| Crystal | Space group | Functional | Result |
|---|---|---|---|
| LaRu2Si | Cmcm | r2SCAN | shear modulus 50.9 GPa; Young's modulus E 136 GPa; Poisson's ratio σ 0.34; density 8.06 g/cm3; bulk modulus 140 GPa; elastic anisotropy (universal index) 0.65 |
| Fe₂LaBr₈ | Cm | r2SCAN+U+rVV10 | net magnetization 0.00 μB per atom |
| HfZr2Al2 | P4/mbm | r2SCAN | bulk modulus B_0 116 GPa |
| SrScF5 | Immm | r2SCAN | elastic constant C11 176 GPa; elastic constant C12 53.4 GPa; elastic constant C13 10.9 GPa; elastic constant C22 95.7 GPa; elastic constant C23 8.9 GPa; elastic constant C33 219 GPa |
| Ga₂Co₃Fe₃ | Pmmm | r2SCAN | Ga magnetic moment -0.08 μ_B |
| In6Ga2Sn | C2/m | r2SCAN | minimum In–Ga interatomic distance 3.01 angstrom; minimum Ga–Sn interatomic distance 3.05 angstrom |
| V₂ZrF₈ | C2/m | r2SCAN+U shifted to the HSE06 gap | refractive index in the long-wavelength limit 1.60; electronic part of the relative permittivity (ε_el) 2.56; 589 nm refractive index 1.64; Δn(λ → ∞) 0.083; optical anisotropy Δn (589 nm) 0.121; Abbe number (ν_d) 14 |
| InMgY₂ | P4/mmm | r2SCAN | wavelength of the reflectance dip 410 nm; minimum reflectance of the dip 50 % |